Computed values

A (10-11)-oriented surface of Ag₂Pt (space group P-3m1) (4.6 Å slab) was studied in HISS, where its work function equals 4.89 eV.
A (010)-oriented surface of FeNbGe (space group Pnma) (9.5 Å slab) was studied in HSE06, where its work function equals 4.32 eV.
Within LDA, a (110)-oriented film of BiAuSr₂ (thickness ≈ 8 Å, Sb substituted for the outermost Bi) is found to have a work function of 3.34 eV.
A (110)-oriented surface of Fe₄Mo (space group I4/m) (18.0 Å slab) was studied in PBEsol, where its work function equals 4.19 eV.
Within HSE06, a (100)-oriented surface of SnZnTi₂ (space group I4/mmm) (6.0 Å slab) is found to have a work function of 3.95 eV.
A (010)-oriented surface of AlTi (space group Pmma) (17.4 Å slab) was studied in mBEEF, where its work function equals 4.13 eV.
A (101)-oriented surface of Co₂EuP₂ (space group I4/mmm) (10.6 Å slab) was studied in PBEsol, where its work function equals 4.68 eV.
Within PBEsol, a (010)-oriented surface of PtGeSb (space group P2₁/c) (12.9 Å slab) is found to have a work function of 4.70 eV.
Within HSE06, a (110)-oriented film of CuRu₂NbTa₂ (thickness ≈ 8 Å, Ni substituted for the outermost Ru) is found to have a work function of 4.02 eV.
A (100)-oriented surface of PtCo₃ (space group I4/mmm) (9.0 Å slab) was studied in HSE06 (remark: doubtful: the cells may be in different spin or electronic states, so their differences needn't come from the stated change), where its work function equals 4.43 eV.
Within r2SCAN, the (101) surface of Hf5Ru4In (space group P4/mmm) (9.4 Å film) is found to have a work function of 3.69 eV.
Within r2SCAN+rVV10, a 2D slab of BiNiZr (space group Cmcm) (thickness of 2 layers) is found to have a work function of 4.26 eV.
Within PBEsol, a Si-on-P substitution (Si_P) in a sheet of YPSe₄ (substitution level 1/6) (remark: doubtful) is found to have a work function of 5.98 eV.
Within r2SCAN, a (11-20)-oriented surface of GaTi₄GeN₂ (space group P-6m2) (4.5 Å slab) is found to have a work function of 3.40 eV.
A sheet of W2ReMoS6Se2 was studied in r2SCAN+SOC (remark: doubtful), where its work function equals 4.53 eV.
The (100) surface of Ba2ScO4 (space group I4/mmm) (8.3 Å film) was studied in PBEsol, where its work function equals 4.40 eV.